ZrCoZn (Cmcm), +1.6% strain applied along the [001] axis
functional: r2SCAN
DOS within ~0.2 eV of EF: 0.548 states/eV per atom
E(ε) − E(0): 1.945 meV atom⁻¹
σ (uniaxial, tension positive): 2.508 GPa

HfNiZn₂ (F-43m), same cell size and shape as HfPdZn₂
functional: TM
DOS within ~0.2 eV of EF: 0.479 states/eV per atom
average band velocity magnitude at EF: 3.884 10⁵ m/s
maximum local spin moment: 0.000 Bohr magnetons

MgLa₂ (Cmcm), (001) in-plane biaxial strain of -0.5%
functional: PBEsol
DOS within ~0.2 eV of EF: 1.088 states/eV per atom
E(ε) − E(0): 0.278 meV atom⁻¹
mean in-plane stress (negative in compression): -0.323 GPa

Si₃C (C2/m)
functional: BLYP
DOS within ~0.2 eV of EF: 0.146 states/eV per atom

NiZnAl (Pmmm)
functional: LDA
DOS within ~0.2 eV of EF: 0.360 states/eV per atom
average band velocity magnitude at EF: 7.379 10⁵ m/s

Li₃Ru (P6₃/mmc), same cell size and shape as Mg₃Ru
functional: PBEsol+SOC
DOS within ~0.2 eV of EF: 1.048 states/eV per atom
maximum local spin moment: 1.284 Bohr magnetons
magnitude of the largest atomic orbital magnetic moment: 0.288 Bohr magnetons

W₂V₃C₅ (P-6m2)
functional: HSE06
DOS within ~0.2 eV of EF: 0.512 states/eV per atom

CaCuPtSi₂ (I-4m2)
functional: HSE06
DOS within ~0.2 eV of EF: 0.349 states/eV per atom
Hill shear modulus: 53.52 GPa
aggregate Young's modulus Y (VRH): 138.9 GPa
elastic stiffness constant C11: 191.1 GPa
elastic stiffness constant C12: 52.02 GPa
elastic stiffness constant C13: 86.91 GPa

Sn₂Se (P6₃/mmc)
functional: r2SCAN
remark: doubtful
DOS within ~0.2 eV of EF: 0.414 states/eV per atom

PdAu4Sn (C2/m), +1.5% biaxial strain in the (010) plane
functional: r2SCAN
DOS within ~0.2 eV of EF: 0.328 states/eV per atom
E(ε) − E(0): 2.285 meV atom⁻¹
mean in-plane stress (negative in compression): 1.263 GPa

RhCu₂Ga (P4/mmm)
functional: PBEsol
DOS within ~0.2 eV of EF: 0.228 states/eV per atom
average band velocity magnitude at EF: 6.644 10⁵ m/s
Hill shear modulus: 78.65 GPa
aggregate Young's modulus Y (VRH): 207.1 GPa
elastic stiffness constant C11: 257.9 GPa
elastic stiffness constant C12: 180.4 GPa

ordered Sc₃Si₀.₅Ge₀.₅C (Fm-3m), (001) in-plane biaxial strain of +0.8%
functional: SCAN
DOS within ~0.2 eV of EF: 0.460 states/eV per atom

MgYAgCu (F-43m)
functional: PBEsol
DOS within ~0.2 eV of EF: 0.778 states/eV per atom
average band velocity magnitude at EF: 4.808 10⁵ m/s
Hill shear modulus: 20.52 GPa
aggregate Young's modulus Y (VRH): 56.47 GPa
elastic stiffness constant C11: 101.1 GPa
elastic stiffness constant C12: 63.31 GPa

ScGeSe₃ (Cmc2₁), (010) in-plane biaxial strain of -0.5%
functional: HSE06
DOS within ~0.2 eV of EF: 0.184 states/eV per atom

MgYNi₂Si₂ (P-3m1)
functional: LDA
DOS within ~0.2 eV of EF: 0.496 states/eV per atom

Sr₄ZnAu (P4/mmm)
functional: PBEsol
DOS within ~0.2 eV of EF: 1.326 states/eV per atom
Hill shear modulus: 4.16 GPa
aggregate Young's modulus Y (VRH): 11.75 GPa
elastic stiffness constant C11: 29.73 GPa
elastic stiffness constant C12: 26.49 GPa
elastic stiffness constant C13: 11.54 GPa